At the the study of a defect (r2SCAN+rVV10, against HSE06's band edges) level, boron at the carbon position in MgC20N2F28 (space group #2) shows a defect's formation energy in mid-gap, under the growth that favours it of 3.69 eV. According to the study of a defect (r2SCAN, against HSE06's band edges), praseodymium at the titanium position in Ti3Zn2O8 (space group #186) has a defect's formation energy in mid-gap, under the growth that favours it of 2.74 eV. According to the study of a defect (r2SCAN+rVV10, against HSE06's band edges), interstitial beryllium in In4AsP3 (space group #215) has a defect's formation energy in mid-gap, under the growth that favours it of 1.57 eV and an interstitial's formation energy in mid-gap, from its element of 1.49 eV. According to the study of a defect (r2SCAN, against HSE06's band edges), interstitial silver in HfZn2O4 (space group #12) has a defect's formation energy in mid-gap, under the growth that favours it of 1.59 eV and an interstitial's formation energy in mid-gap, from its element of 1.59 eV. According to the study of a defect (r2SCAN, against HSE06's band edges), cadmium on a lattice site in silicon (Si) has a defect's formation energy in mid-gap, under the growth that favours it of 2.52 eV. At the the study of a defect (r2SCAN, against HSE06's band edges) level, interstitial bromine in SrBaO2 (space group #166) shows a defect's formation energy in mid-gap, under the growth that favours it of 5.09 eV. According to the study of a defect (r2SCAN+rVV10, against HSE06's band edges), rhodium at the nickel position in CdI2-type nickel dioxide has a defect's formation energy in mid-gap, under the growth that favours it of 1.10 eV. At the the study of a defect (r2SCAN, against HSE06's band edges) level, a native mercury interstitial in Zn3HgSe4 (space group #215) shows a defect's formation energy in mid-gap, under the growth that favours it of 1.88 eV and an interstitial's formation energy in mid-gap, from its element of 1.88 eV. At the the study of a defect (r2SCAN, against HSE06's band edges, with one trapped carrier's self-interaction removed) level, Al on Si's site in GeSiO4 (space group P3121) shows a defect's formation energy in mid-gap, under the growth that favours it of 0.99 eV. According to the study of a defect (r2SCAN, against HSE06's band edges), interstitial nitrogen in AlInP2 (space group #115) has a defect's formation energy in mid-gap, under the growth that favours it of 3.35 eV and an interstitial's formation energy in mid-gap, from its element of 1.58 eV. According to the study of a defect (r2SCAN+rVV10, against HSE06's band edges, with one trapped carrier's self-interaction removed), interstitial hydrogen in LaCO (space group #12) has a defect's formation energy in mid-gap, under the growth that favours it of 0.68 eV. According to the study of a defect (r2SCAN+rVV10, against HSE06's band edges), interstitial cobalt in SrSbSe2F (space group #129) has a defect's formation energy in mid-gap, under the growth that favours it of 0.18 eV and an interstitial's formation energy in mid-gap, from its element of -0.23 eV. At the the study of a defect (r2SCAN, against HSE06's band edges) level, interstitial oxygen in cobalt antimony sulfide (CoSbS) (space group #198) shows a defect's formation energy in mid-gap, under the growth that favours it of 2.56 eV and an interstitial's formation energy in mid-gap, from its element of 0.21 eV. According to the study of a defect (r2SCAN, against HSE06's band edges), interstitial zinc in dibarium trisilicate (Ba2Si3O8) (space group #4) has a defect's formation energy in mid-gap, under the growth that favours it of 1.27 eV and an interstitial's formation energy in mid-gap, from its element of 1.27 eV. According to the study of a defect (r2SCAN, against HSE06's band edges), interstitial Ne in Mg5ZnO6 (space group C2/m) has a defect's formation energy in mid-gap, under the growth that favours it of 6.53 eV and an interstitial's formation energy in mid-gap, from its element of 6.53 eV. At the the study of a defect (r2SCAN, against HSE06's band edges) level, interstitial lithium in stannous tungstate (SnWO4) (space group #52) shows a defect's formation energy in mid-gap, under the growth that favours it of 0.53 eV and an interstitial's formation energy in mid-gap, from its element of -1.88 eV. At the the study of a defect (r2SCAN, against HSE06's band edges) level, interstitial Mg in Ca6Sn2O (space group Fm-3m) shows a defect's formation energy in mid-gap, under the growth that favours it of 2.99 eV and an interstitial's formation energy in mid-gap, from its element of 2.80 eV. At the the study of a defect (r2SCAN+rVV10, against HSE06's band edges) level, germanium at the arsenic position in In2SbAs (space group #115) shows a defect's formation energy in mid-gap, under the growth that favours it of 0.53 eV. According to the study of a defect (r2SCAN, against HSE06's band edges), Si on P's site in HgGa4P4Se (space group R3m) has a defect's formation energy in mid-gap, under the growth that favours it of 1.46 eV. According to the study of a defect (r2SCAN, against HSE06's band edges), Mo on Ta's site in Bi7Ta3O18 (space group C2/m) has a defect's formation energy in mid-gap, under the growth that favours it of 0.19 eV. At the the study of a defect (r2SCAN, against HSE06's band edges, with one trapped carrier's self-interaction removed) level, interstitial lithium in Al4Ga2O9 (space group #165) shows a defect's formation energy in mid-gap, under the growth that favours it of 1.49 eV and an interstitial's formation energy in mid-gap, from its element of -0.85 eV. At the the study of a defect (r2SCAN, against HSE06's band edges) level, a native magnesium interstitial in Mg2AsN3 (space group #36) shows a defect's formation energy in mid-gap, under the growth that favours it of 3.05 eV and an interstitial's formation energy in mid-gap, from its element of 1.71 eV. According to the study of a defect (r2SCAN+rVV10, against HSE06's band edges), interstitial lithium in SnGa4Sb2Te (space group #121) has a defect's formation energy in mid-gap, under the growth that favours it of 0.88 eV and an interstitial's formation energy in mid-gap, from its element of -0.47 eV. At the the study of a defect (r2SCAN, against HSE06's band edges) level, interstitial bromine in A-lanthana shows a defect's formation energy in mid-gap, under the growth that favours it of 4.40 eV and an interstitial's formation energy in mid-gap, from its element of 3.07 eV.